compound; case; functional; remark; result
p-OSG (SiCOH) with 2 CH3 per 3 Si (cell composition Si₂₇C₁₈O₄₅H₅₄); one NO molecule, TS geometry at one supercell's bottleneck, centred 3.03 Å from the nearest atom of the empty host, with a closest O–H contact of 2.99 Å; r2SCAN+rVV10; "the glass is a bond-switching model; the search can miss sites where the gas takes an electron or reacts; a lower path may be missing; the top is approximate, as no saddle converged"; "molecular Bader charge 0.00 e; spin population on the molecule normalised to that of the free molecule 0.99; internuclear distance of the molecule's bond 1.165 Å; max. glass-atom displacement 0.11 Å; E_strain (glass) 0.00 eV"
amorphous GeSe2; one triplet O2 molecule, at one cell's lowest site, centred 3.61 Å from the nearest atom of the undisturbed glass, closest contact O to Se 3.49 Å, at rest; r2SCAN+rVV10; "a learned potential made the glass; the search can miss sites where the gas takes an electron or reacts"; "molecular Bader charge -0.05 e; spin population on the molecule normalised to that of the free molecule 0.99; internuclear distance of the molecule's bond 1.226 Å; max. glass-atom displacement 0.09 Å; E_strain (glass) 0.00 eV"
glassy GeS₂; one CO2 molecule, at one cell's bottleneck, in a ring of 10 Ge and 10 S atoms, centred 2.76 Å from the nearest atom of the undisturbed glass, closest contact O to S 2.96 Å, at the transition state; r2SCAN+rVV10; a learned potential made the glass; "molecular Bader charge -0.05 e; max. bond length (molecule) 1.171 Å; max. glass-atom displacement 0.30 Å; E_strain (glass) 0.09 eV"
BSG oxide with a 4:15 B-to-Si atomic ratio (simulation cell Si₃₀B₈O₇₂); one N2 molecule, at one cell's bottleneck, in a ring of 9 Si, 1 B and 10 O atoms, centred 1.98 Å from the nearest atom of the undisturbed glass, closest contact N to B 2.50 Å, at the transition state; r2SCAN+rVV10; the glass is a bond-switching model; "molecular Bader charge -0.02 e; internuclear distance of the molecule's bond 1.112 Å; max. glass-atom displacement 0.70 Å; E_strain (glass) 0.44 eV"